Calculated properties

Compound; System; Theory; Remark; Result
an adlayer of atomic Si on Si/Ti-terminated Ti5Si3(0001); 1.44 nm² cell; RPBE//rev-vdW-DF2; "not checked against measurements; its magnetic state may differ from rev-vdW-DF2's; the program warned about an electronic state"; "mean energy of formation per adsorbate from SiH₄(g) and H₂(g) at 0.7 per nm² -0.11 eV; mean energy of formation per adsorbate from SiH₄(g) and H₂(g) at 2.1 per nm² -0.07 eV; mean energy of formation per adsorbate from SiH₄(g) and H₂(g) at 4.2 per nm² -0.10 eV; mean energy of formation per adsorbate from SiH₄(g) and H₂(g) at 6.3 per nm² -0.10 eV; mean energy of formation per adsorbate from SiH₄(g) and H₂(g) at 16.7 per nm² -0.09 eV"
layer of atomic fluorine adsorbed on the β-Mo₂N(001) face terminated by both molybdenum and nitrogen; A = 1.08 nm²; r²SCAN+rVV10//rev-vdW-DF2; not checked against measurements; "mean reaction energy per adsorbate for forming the adlayer from F₂(g), at 0.9 nm⁻² -4.43 eV; mean reaction energy per adsorbate for forming the adlayer from F₂(g), at 3.7 nm⁻² -4.40 eV; mean reaction energy per adsorbate for forming the adlayer from F₂(g), at 5.6 nm⁻² -4.37 eV; mean reaction energy per adsorbate for forming the adlayer from F₂(g), at 9.3 nm⁻² -4.17 eV; mean reaction energy per adsorbate for forming the adlayer from F₂(g), at 11.1 nm⁻² -4.12 eV; mean reaction energy per adsorbate for forming the adlayer from F₂(g), at 13.0 nm⁻² -3.91 eV"
Br adlayer on the Al-terminated Al₃Ti(110) surface; A = 1.4 nm²; r²SCAN+rVV10//rev-vdW-DF2; "not checked against measurements; the surface itself rearranges; at best metastable in rev-vdW-DF2; may be far too high, as forms that rebuild the surface were set aside"; mean reaction energy per adsorbate for forming the adlayer from Br₂(g), at 9.3 nm⁻² -1.82 eV
an adlayer of atomic C on Rh(211); 1.07 nm² cell; RPBE//rev-vdW-DF2; the surface itself rearranges; "mean energy of formation per adsorbate from CH₄(g) and H₂(g) at 5.6 per nm² 1.68 eV; mean energy of formation per adsorbate from CH₄(g) and H₂(g) at 7.5 per nm² 1.75 eV; mean energy of formation per adsorbate from CH₄(g) and H₂(g) at 9.4 per nm² 1.79 eV; mean energy of formation per adsorbate from CH₄(g) and H₂(g) at 11.2 per nm² 1.89 eV; mean energy of formation per adsorbate from CH₄(g) and H₂(g) at 13.1 per nm² 2.09 eV"
OH-covered Pt(111); A = 1.29 nm²; r²SCAN+rVV10//rev-vdW-DF2; -; mean energy of formation per adsorbate from H₂O(g) and H₂(g) at 17.1 per nm² 0.67 eV
(CH₃)₃CN adlayer on the Si-terminated MoSi₂(112) surface (tetragonal phase); A = 1.24 nm²; r²SCAN+rVV10//rev-vdW-DF2; "not checked against measurements; the surface itself rearranges; a forced packing, past saturation"; integral formation energy per adsorbate at 4.8 nm⁻² coverage, vs. CH₄(g), NH₃(g) and H₂(g) 3.52 eV
CHC adlayer on the N-terminated ε-TaN(10-11) surface; A = 1.12 nm²; r²SCAN+rVV10//rev-vdW-DF2; "not checked against measurements; the surface itself rearranges; at best metastable in rev-vdW-DF2; lies above a mixture of thinner and denser layers in rev-vdW-DF2"; mean energy of formation per adsorbate from CH₄(g) and H₂(g) at 8.0 per nm² 3.57 eV
an adlayer of SiF on Si-terminated C54-TiSi2(111); 1.36 nm² cell; RPBE//rev-vdW-DF2; "not checked against measurements; lies above a mixture of thinner and denser layers in rev-vdW-DF2"; integral formation energy per adsorbate at 7.3 nm⁻² coverage, vs. HF(g), SiH₄(g) and H₂(g) -0.98 eV
θ-CuAl₂(001) slab with Al termination and a NH₂ adsorbate layer; A = 1.46 nm²; rev-vdW-DF2; "not checked against measurements; the surface itself rearranges; at best metastable in rev-vdW-DF2; lies above a mixture of thinner and denser layers in rev-vdW-DF2; may be far too high, as forms that rebuild the surface were set aside"; "mean energy of formation per adsorbate from NH₃(g) and H₂(g) at 12.3 per nm² -0.74 eV; mean energy of formation per adsorbate from NH₃(g) and H₂(g) at 13.7 per nm² -0.63 eV"
OH(ads) on CoSi(100), mixed Co–Si termination; A = 1.17 nm²; optB88-vdW//rev-vdW-DF2; "not checked against measurements; the surface itself rearranges; at best metastable in rev-vdW-DF2"; "mean energy of formation per adsorbate from H₂O(g) and H₂(g) at 11.9 per nm² -0.66 eV; mean energy of formation per adsorbate from H₂O(g) and H₂(g) at 15.4 per nm² -0.38 eV"
C5H5 adsorbed on Mo(111); A = 1.2 nm²; optB88-vdW//rev-vdW-DF2; not checked against measurements; "mean energy of formation per adsorbate from CH₄(g) and H₂(g) at 0.8 per nm² 3.61 eV; mean energy of formation per adsorbate from CH₄(g) and H₂(g) at 1.7 per nm² 3.82 eV; mean energy of formation per adsorbate from CH₄(g) and H₂(g) at 2.5 per nm² 3.92 eV; mean energy of formation per adsorbate from CH₄(g) and H₂(g) at 3.3 per nm² 4.06 eV; mean energy of formation per adsorbate from CH₄(g) and H₂(g) at 4.2 per nm² 4.47 eV"
Ni/Si-terminated NiSi(010) surface with an adsorbed SiH layer (lattice constants b < a < c); A = 1.16 nm²; optB88-vdW//rev-vdW-DF2; "not checked against measurements; lies above a mixture of thinner and denser layers in rev-vdW-DF2"; "mean energy of formation per adsorbate from SiH₄(g) and H₂(g) at 3.5 per nm² -0.81 eV; mean energy of formation per adsorbate from SiH₄(g) and H₂(g) at 8.7 per nm² -0.62 eV; mean energy of formation per adsorbate from SiH₄(g) and H₂(g) at 10.4 per nm² -0.50 eV"